At the r2SCAN+U level, monoclinic Ni(BrO3)2 (No. 14) shows a density ρ of 4.16 g/cm^3 and a formation energy ΔE_cp relative to the most competing phases of 78 meV per atom.
According to r2SCAN+rVV10, Rb2Ba2SbP (Cmm2) has a density ρ of 3.63 g/cm^3, a formation energy ΔE_cp relative to the most competing phases of 95 meV per atom and a cohesive energy of 2.94 eV atom⁻¹.